First-principles data

We ran v2-sregTM on YRu₂Ga₂C (P4/mmm, #123) and found that its electronic DOS in a window of about ±0.4 eV centered on the Fermi energy is 0.441 states/eV per atom.
We ran DFT-PBEsol on a neutral Mo vacancy in ScMo2Al4 (I4/mmm) (28-atom cell) and found that its electronic DOS in a window of about ±0.4 eV centered on the Fermi energy is 0.491 states/eV per atom.
We ran DFT-HSE06 on a neutral Ag vacancy in BaAg2Sn3 (P6/mmm) (36-atom cell) and found that its electronic DOS in a window of about ±0.4 eV centered on the Fermi energy is 0.341 states/eV per atom.
When Ag substituting for Ni in Hf2TiNi4Si4 (Immm) (1 in 12) is calculated with DFT-PBEsol, the electronic DOS in a window of about ±0.4 eV centered on the Fermi energy is 0.444 states/eV per atom.
When Y₃Ir₂In₄ (P6̄, #174) is calculated with DFT-HSE06, the electronic DOS in a window of about ±0.4 eV centered on the Fermi energy is 0.454 states/eV per atom, the G_Hill is 39.28 GPa, the E_Hill is 103.3 GPa, the elastic constant C11 is 144.4 GPa, the elastic constant C12 is 54.54 GPa and the elastic constant C13 is 83.82 GPa.
When a neutral rhodium antisite on the nickel site (Rh_Ni) in TaRh₂Ni (P4/mmm, #123) (32-atom simulation cell) is calculated with DFT-PBEsol, the electronic DOS in a window of about ±0.4 eV centered on the Fermi energy is 0.648 states/eV per atom.
We ran HSE06+D3(BJ) on niobium replacing zirconium (Nb_Zr) (site 3 of 3) in Zr₃SSe₃Te₂ (P3m1, #156) (1 in every 12 substituted) and found that its electronic DOS in a window of about ±0.4 eV centered on the Fermi energy is 0.238 states/eV per atom.
We ran DFT-PBEsol on LaAg₄ (Cmcm, #63) and found that its electronic DOS in a window of about ±0.4 eV centered on the Fermi energy is 0.582 states/eV per atom.
When tungsten replacing molybdenum (W_Mo) in UMoC₂ (Pnma, #62) (doped with 25% tungsten) is calculated with r²SCAN+SOC, the electronic DOS in a window of about ±0.4 eV centered on the Fermi energy is 0.933 states/eV per atom.
When Mg₇CuO₈ (P4/mmm, #123) is calculated with DFT (LDA) (remark: doubtful: a missing or small moment may come from starting with too little spin, or none), the electronic DOS in a window of about ±0.4 eV centered on the Fermi energy is 0.141 states/eV per atom.
When Mn₄GaGe (Cmcm, #63) is calculated with DFT-HSE06, the electronic DOS in a window of about ±0.4 eV centered on the Fermi energy is 0.322 states/eV per atom, the spin polarization near the Fermi level is -23.39 % and the maximum atom-resolved spin moment is 4.228 Bohr magnetons.
When Ti₃WRu₄ (R3̄m, #166) is calculated with DFT-HSE06, the electronic DOS in a window of about ±0.4 eV centered on the Fermi energy is 0.658 states/eV per atom.
We ran DFT-HSE06 on a neutral missing gold atom (v_Au) in Ba₃SrAu₄ (Im3̄m, #229) (32-atom simulation cell) and found that its electronic DOS in a window of about ±0.4 eV centered on the Fermi energy is 0.657 states/eV per atom.
When a neutral boron interstitial (Bᵢ) in Ti₃Al (I4/mmm, #139) (36-atom simulation cell) is calculated with DFT-PBEsol, the electronic DOS in a window of about ±0.4 eV centered on the Fermi energy is 1.045 states/eV per atom.
We ran DFT-r2SCAN on Ba₂Pt₄AsP (F222, #22) and found that its electronic DOS in a window of about ±0.4 eV centered on the Fermi energy is 0.344 states/eV per atom and its ΔH_mix relative to BaPt₂P (I41/amd) and BaPt₂As (I41/amd) is -8.989 meV atom⁻¹.
When a neutral nickel antisite on the zinc site (Ni_Zn) (site 1 of 5) in Y₂NiZn₇ (P4̄m2, #115) (30-atom simulation cell) is calculated with DFT-r2SCAN, the electronic DOS in a window of about ±0.4 eV centered on the Fermi energy is 0.561 states/eV per atom.
When La₇BiSb₂N₂ (I4/mmm, #139) is calculated with HSEsol, the electronic DOS in a window of about ±0.4 eV centered on the Fermi energy is 0.603 states/eV per atom.
We ran DFT-r2SCAN on selenium replacing tellurium (Se_Te) in Zr₃Te₂ (I4/mmm, #139) (1 in every 10 substituted) and found that its electronic DOS in a window of about ±0.4 eV centered on the Fermi energy is 0.581 states/eV per atom.
We ran MN15-L on potassium replacing barium (K_Ba) (site 1 of 2) in Ba₃YHf₂O₉ (P3̄m1, #164) (doped with 16.7% potassium) and found that its electronic DOS in a window of about ±0.4 eV centered on the Fermi energy is 0.652 states/eV per atom.
When a neutral vanadium antisite on the nickel site (next to 2 Ni, 4 V and 6 Zr) in ZrVNi (Amm2, #38) (36-atom simulation cell) is calculated with DFT-r2SCAN, the electronic DOS in a window of about ±0.4 eV centered on the Fermi energy is 1.115 states/eV per atom.
When ZrPtAl (P6̄2c, #190) is calculated with DFT (LDA), the electronic DOS in a window of about ±0.4 eV centered on the Fermi energy is 0.490 states/eV per atom.
We ran DFT-HSE06 on Ga substituting for Cd (next to 1 Se and 5 Te) in Cd2SeTe (P4/nmm) (25% Ga) and found that its electronic DOS in a window of about ±0.4 eV centered on the Fermi energy is 0.106 states/eV per atom.
We ran r²SCAN+SOC on Y₂ScZr₃N₆ (C2/m, #12) and found that its electronic DOS in a window of about ±0.4 eV centered on the Fermi energy is 0.248 states/eV per atom.
We ran DFT (LDA) on Mg₄CuGa (C2/c, #15) and found that its electronic DOS in a window of about ±0.4 eV centered on the Fermi energy is 0.368 states/eV per atom.